Within PBE+D3(BJ), Al3B3N4As2 (P3m1, #156) (on the lattice of Al3B3N4P2) is found to have an average nearest-neighbor distance of 1.868 Å and a ⟨d⟩ from the As site to its 3 NNs of 2.346 Å.

Within DFT-PBE, Sn3Ge7 (R3m, #160) (+2.25% biaxial strain in the (0001) plane, other dimensions held) is found to have an average nearest-neighbor distance of 2.604 Å, a d_min(Sn–first shell) of 2.680 Å and a longest Sn bond length in the first coordination shell of 2.810 Å.